Simulation summary

| crystal | case | functional | remark | energy of the modified slab minus that of the bare slab, per pair of charges added to the faces [eV] |
|---|---|---|---|---|
| free-standing HfO<sub>2</sub> slab (parent phase: polar orthorhombic Pca21, orientation: (101), cation layers: 12) | spontaneous polarization along c, (1×2) supercell, 1 O²⁻/73 Å² shifted from the − face to the + face | LDA on r2SCAN+rVV10 geometries | not checked against measurements; the bare film is only metastable | -3.029 |